Computed values

TbTe (100) (Fm-3m) contact on PbTiO$_3$ (210) (P4mm); r2SCAN+rVV10 with HSE06 band edges (remark: this method failed a lab check: a barrier's change between two metals on one substrate; 4f levels left out); E$_c$ − E$_F$ at the interface 0.14 eV; E$_F$ − E$_v$ at the interface 2.71 eV